{"formula": "BaPtSb", "sg": "P-6m2, #187", "xc": "r²SCAN+rVV10", "density [g/cm³]": 8.57, "energy above competing phases [meV/atom]": -52, "cohesive energy [eV/atom]": 4.79, "states at Fermi level [per eV per atom]": 0.60}
{"formula": "Cs12Ag5BiCuTa5Te24", "sg": "F222, #22", "xc": "HSE06 hybrid DFT", "computed band gap [eV]": 0.90}
{"formula": "Al2SeO6", "sg": "P42/mnm", "xc": "r2SCAN meta-GGA", "magnetic moment [μB per atom]": 0.00}
{"formula": "geikielite (MgTiO3)", "sg": "R-3", "xc": "a fit to the RPA's screening (on r²SCAN's bands)", "inverse range of the screening [Å⁻¹]": 1.44}
{"formula": "Sc2Te2Se", "sg": "Immm, #71", "xc": "r2SCAN meta-GGA", "shear modulus [GPa]": 30, "Young's modulus [GPa]": 72}
{"formula": "Ba2RuN4", "sg": "Pnma, #62", "xc": "r²SCAN+rVV10", "bulk modulus [GPa]": 72}
{"formula": "Zr2As2O9", "sg": "Cmcm, #63", "xc": "r2SCAN meta-GGA", "computed least direct gap [eV]": 3.30}
{"formula": "MoPoO5", "sg": "P21/c", "xc": "r2SCAN meta-GGA", "shear modulus [GPa]": 28, "Young's modulus [GPa]": 73}